According to PET-MAD-S 1.6 (machine-learned potential), neutral antisite Zr on the Ta sublattice (site 2 of 2) in ZrTa4C5 in R-3m (40-atom cell, μi = μi(pure element)) has a formation energy of -0.60 eV. According to PET-OMAD-S (machine-learned potential), a neutral C monovacancy (next to 6 Ti) in HfTi3C2N2 in Pmm2 (32-atom cell, μi = μi(pure element)) has a formation energy of 1.61 eV. According to PBE, a neutral As interstitial in cubic BAs in F-43m (54-atom simulation cell, As-rich chemical potentials) has a formation energy of 8.41 eV. According to PBEsol, a neutral Ga monovacancy (site 6 of 6) in Ga6P2AsSb3 in P3m1 (36-atom cell, μi = μi(pure element)) has a formation energy of 2.11 eV. At the optB88-vdW level, a neutral O interstitial defect in SnGeSi in P3m1 (24-atom cell, μi = μi(pure element)) (remark: doubtful: it includes the strain energy of another functional's geometry) shows a formation energy of -2.23 eV. At the SevenNet-l3i5 (machine-learned potential) level, a neutral Mo monovacancy in HfMoCN in P3m1 (36-atom cell, μi = μi(pure element)) shows a formation energy of 3.55 eV. At the PBE level, a neutral Nb monovacancy in NbWS4 in P-6m2 (24-atom cell, μi = μi(pure element)) (remark: doubtful: it includes the strain energy of another functional's geometry) shows a formation energy of 5.28 eV. At the LDA level, neutral antisite As on the In sublattice (next to 3 As and 1 P) in In2Al3P2As3 in Cm (30-atom cell, μi = μi(pure element)) shows a formation energy of 1.57 eV. According to r2SCAN, a neutral Li monovacancy in B32 LiGa (32-atom simulation cell, Li-rich chemical potentials) (remark: doubtful) has a formation energy of -0.21 eV. At the MACE-MPA-0 (machine-learned potential) level, a neutral Fe vacancy (next to 8 Fe) in Fe3Al in Fm-3m (32-atom cell, Al-rich) shows a formation energy of 2.00 eV. At the PET-OMAD-S (machine-learned potential) level, a neutral V-on-Nb antisite in VNbC2 in R-3m (28-atom cell, from the pure elements) shows a formation energy of 0.24 eV. At the LDA level, neutral antisite Pd on the S sublattice in PdS2 in Pbca (24-atom simulation cell, S-rich chemical potentials) shows a formation energy of 2.92 eV. According to r2SCAN, neutral antisite Sn on the Co sublattice in quaternary Heusler MnCoNiSn in F-43m (32-atom cell, μi = μi(pure element)) (remark: doubtful: it includes the strain energy of another functional's geometry) has a formation energy of 3.36 eV. According to PBEsol, a neutral N interstitial in YGaAl4N6 in Cm (36-atom cell, from the pure elements) has a formation energy of 3.04 eV. At the SevenNet-0 (machine-learned potential) level, a neutral O monovacancy (next to 3 Zr) in Zr3SiO8 in Cmmm (24-atom cell, μi = μi(pure element)) shows a formation energy of 5.56 eV. According to PET-OMAD-S (machine-learned potential), a neutral Sb monovacancy (next to 4 In) in In4BAs2Sb3 in Cm (30-atom cell, μi = μi(pure element)) has a formation energy of 1.07 eV. At the PBE level, a neutral Cd monovacancy in ordered Mg0.75Cd0.25 in P6_3/mmc (24-atom simulation cell, Cd-rich chemical potentials) (remark: doubtful) shows a formation energy of 1.24 eV. At the WC level, a neutral W monovacancy in ordered W0.25Mo0.75N in P-3m1 (32-atom cell, μi = μi(pure element)) (remark: doubtful: it includes the strain energy of another functional's geometry) shows a formation energy of -0.56 eV. According to PBEsol, neutral antisite Se on the Sb sublattice (next to 3 S and 3 Se) in a sheet of Sb2SSeTe (35-atom cell, μi = μi(pure element)) has a formation energy of 1.38 eV. At the PET-OMat-S (machine-learned potential) level, a neutral Ti vacancy in TiNbO4 in Pmma (24-atom cell, from the pure elements) shows a formation energy of 3.81 eV. At the PBE level, a neutral B monovacancy in Na3BN2 in P2_1/c (24-atom cell, μi = μi(pure element)) shows a formation energy of 4.61 eV. At the r2SCAN level, a neutral O vacancy (5-fold site) in YNiO3 in Pnma (40-atom cell, from the pure elements) (remark: doubtful: it includes the strain energy of another functional's geometry) shows a formation energy of 2.75 eV. At the PBEsol level, neutral antisite Bi on the Te sublattice (6-fold site) in a sheet of GeBi2Te4 (+1% in-plane biaxial strain, 28-atom supercell, referenced to the pure elements) shows a formation energy of 1.31 eV. At the rev-vdW-DF2 level, a neutral S monovacancy in 2H-WS2 in P6_3/mmc (24-atom simulation cell, W-rich chemical potentials) shows a formation energy of 1.94 eV.